Calculated properties

Formula	Case	Functional	Remark	Result
La-doped wurtzite Al0.75Sc0.25N with La on 8.33% of cation sites	(0001) epitaxial film, biaxial strain of +3%, alloy modelled by one Al32Sc12La4N48 SQS, spatially uniform P reversal passing through hexagonal BN-like layers	HSE06 on r2SCAN+rVV10 geometries	-	computed band gap (at the transition state) 2.5 eV
w-AlN:In with In at 16.7% of cation sites, located in every other (0001) cation plane	relaxed lattice, Al40In8N48 simulation cell	HSE06	this method missed its lab check	computed band gap (counting any defect levels) 4.0 eV
6.25 cat.% La + 3.12 cat.% Ti co-doped tetragonal Hf0.5Zr0.5O2 (P42/nmc) with compensating O vacancies on 1.56% of O sites	fully relaxed, single Zr15Hf14La2TiO63 SQS	HSE06 on r2SCAN+rVV10 geometries	not checked against measurements	computed band gap (counting any defect levels) 5.2 eV
layered hexagonal (held flat) AlN with Dy on 8.33% of the cation sites	stress-free, one quasi-random Al44Dy4N48 cell	r2SCAN	the same calculation in HSE06 missed its lab check; 4f levels left out	computed band gap (counting any defect levels) 3.3 eV
bilayer 3R-MoS2 with stacking sequence AbA-BcB from bottom to top	out-of-plane pressure of 1 GPa, stacking labeled bottom to top, anions in uppercase	HSE06 on r2SCAN+rVV10 geometries	not checked against measurements	computed band gap 1.6 eV
MgO:Sr (rock salt, 1 Sr_Mg in 16 f.u.)	stress-free, space group Im-3m	LDA	not checked against measurements	computed band gap 4.6 eV
Pca2₁ ZrO2 with Sc on 9.38% and V on 9.38% of the cation sites	fully relaxed, single Zr26Sc3V3O64 SQS	HSE06	not checked against measurements	computed band gap (counting any defect levels) 3.5 eV
Gd-doped wurtzite GaN with Gd on 16.7% of cation sites	(0001) epitaxial film, biaxial strain of 0%, alloy modelled by one Ga40Gd8N48 SQS, spatially uniform P reversal passing through hexagonal BN-like layers	HSE06 on r2SCAN+rVV10 geometries	4f levels left out	computed band gap (at the transition state) 2.8 eV
lanthanum-substituted ZrO2 in the ferroelectric o-phase (Pca21) with a cation doping level of 6.25%, a compensating vacancy concentration of 1.56% of O sites and sequential dopant filling of adjacent (001) cation layers	stress-free Zr30La2O63 supercell, uniform ferroelectric switching through the tetragonal phase	HSE06 on r2SCAN+rVV10 geometries	-	computed band gap (at the transition state) 5.0 eV
(110)-oriented rock-salt MgO/BeO superlattice	4/2 cation-layer sequence, zero stress, sp. gr. P21	HSE06 on r2SCAN+rVV10 geometries	not checked against measurements	computed band gap 6.7 eV
Pca2₁ HfO2 with 3.12% Ca on cation sites, compensated by vacancies on 1.56% of O sites	epitaxially strained to the (001) plane of the polar phase at +2% biaxial strain, in its own lowest-energy orientation, single Hf31CaO63 SQS	r2SCAN	not checked against measurements	computed band gap (counting any defect levels) 4.2 eV
NaCl-type ZnO with Mg substituting 25% of the cations	fully relaxed, single Zn36Mg12O48 SQS	HSE06 on r2SCAN+rVV10 geometries	this method missed its lab check	computed band gap (counting any defect levels) 3.4 eV